compound	case	theory	remark	result
amorphous In-Zn oxide (In:Zn = 5:1)	O atom (bonded to 4 In at 2.13 to 2.27 Å), defect-free, quenched sample 1	r2SCAN	such values missed their lab check; a learned potential made the glass	quadrupole coupling C_Q of ¹⁷O 4.72 MHz; field-gradient asymmetry η 0.35
amorphous InGaZnO4 of low density (5.24 g/cm³)	O atom (bonded to 3 In; 3.62 Å from the defect) at interstitial H (charge -1; as H on metal; nearest metals In at 1.9 Å, In at 2.1 Å, Ga at 3.1 Å, Ga at 3.1 Å and Zn at 3.4 Å)	LAK on r²SCAN geometries	such values missed their lab check; a learned potential made the glass; usually not the lowest form at this charge	quadrupole coupling C_Q of ¹⁷O 4.73 MHz
a-In–Ga–Zn–O with cation ratio In:Ga:Zn = 4:1:1	O atom (bonded to 2 In and 1 Ga; to 3 In and 1 Ga without the defect; 2.10 Å from the defect) at an O vacancy (charge 0; the missing O was bonded to 2 In, 1 Ga and 1 Zn; nearest metals Ga at 1.3 Å, In at 2.0 Å, In at 2.4 Å, Zn at 2.5 Å and In at 3.5 Å)	HSE06 on r²SCAN geometries	such values missed their lab check; a learned potential made the glass	quadrupole coupling C_Q of ¹⁷O 5.30 MHz
In-Ga-O in the amorphous phase (In:Ga at. ratio 1:1)	O atom (bonded to 3 In and 1 Ga; 3.25 Å from the defect) at interstitial H (charge +1; as a hydroxyl; nearest metals Ga at 2.4 Å, In at 2.7 Å, In at 2.8 Å, Ga at 3.1 Å and Ga at 3.3 Å)	HSE06 on r²SCAN geometries	such values missed their lab check; a learned potential made the glass	quadrupole coupling C_Q of ¹⁷O 3.50 MHz
a-In–Ga–Zn–O with cation ratio In:Ga:Zn = 1:3:2	O atom (bonded to 2 Ga and 1 Zn at 1.86 to 2.04 Å), defect-free, quenched sample 1	r²SCAN with semicore states	such values missed their lab check; a learned potential made the glass	quadrupole coupling C_Q of ¹⁷O -3.46 MHz
a-In–Ga–Zn–O with cation ratio In:Ga:Zn = 5:1:6	O atom (bonded to 2 In and 1 Zn at 1.93 to 2.19 Å), defect-free, quenched sample 3	r²SCAN with semicore states	such values missed their lab check; a learned potential made the glass	quadrupole coupling C_Q of ¹⁷O 4.21 MHz
a-In–Ga–Zn–O with cation ratio In:Ga:Zn = 1:3:6	O atom (bonded to 1 In, 1 Ga and 2 Zn; 3.00 Å from the defect) at interstitial H (charge -1; as H on metal; nearest metals Zn at 1.7 Å, Zn at 1.7 Å, Zn at 2.9 Å, Ga at 3.0 Å and Zn at 3.3 Å)	r2SCAN	such values missed their lab check; a learned potential made the glass; usually not the lowest form at this charge; includes a lasting rearrangement of the glass; the sign means little, as η is near 1	quadrupole coupling C_Q of ¹⁷O -1.52 MHz; field-gradient asymmetry η 0.99
amorphous In2O3	O atom (bonded to 4 In; 3.13 Å from the defect) (the higher in coupling of 2 such) at an O vacancy holding two H (charge 0; as two H on metals; the missing O was bonded to 4 In; nearest metals In at 1.8 Å, In at 2.4 Å, In at 2.5 Å, In at 3.1 Å and In at 3.7 Å)	LAK on r²SCAN geometries	such values missed their lab check; a learned potential made the glass	quadrupole coupling C_Q of ¹⁷O 1.84 MHz
In-Zn-O in the amorphous phase (In:Zn at. ratio 2:1)	O atom (bonded to 4 In; 3.53 Å from the defect) at interstitial H (charge +1; as a hydroxyl; nearest metals Zn at 2.3 Å, In at 2.6 Å, In at 2.7 Å, In at 2.8 Å and In at 2.8 Å)	HSE06 on r²SCAN geometries	such values missed their lab check; a learned potential made the glass	quadrupole coupling C_Q of ¹⁷O -2.10 MHz
a-In–Ga–Zn–O with cation ratio In:Ga:Zn = 4:2:3	O atom (bonded to 3 In and 1 Zn at 2.10 to 2.17 Å), defect-free, quenched sample 3	r²SCAN with semicore states	such values missed their lab check; a learned potential made the glass	quadrupole coupling C_Q of ¹⁷O 2.73 MHz
a-In–Ga–Zn–O with cation ratio In:Ga:Zn = 1:1:4	O atom (bonded to 1 In and 3 Zn at 1.94 to 2.20 Å) (the higher in coupling of 2 such), defect-free, quenched sample 1	r²SCAN with semicore states	such values missed their lab check; a learned potential made the glass	quadrupole coupling C_Q of ¹⁷O 2.62 MHz
Ga-Zn-O in the amorphous phase (Ga:Zn at. ratio 1:1)	O atom (bonded to 3 Ga; 2.38 Å from the defect) (the higher in coupling of 2 such) at interstitial H (charge -1; as a hydroxyl; nearest metals Ga at 2.4 Å, Zn at 2.4 Å, Ga at 2.7 Å, Ga at 2.8 Å and Ga at 2.8 Å)	r2SCAN	such values missed their lab check; a learned potential made the glass; metals trap two of the electrons, and in HSE06 such forms are almost never as stable as charge +1; includes a lasting rearrangement of the glass	quadrupole coupling C_Q of ¹⁷O 5.77 MHz; field-gradient asymmetry η 0.49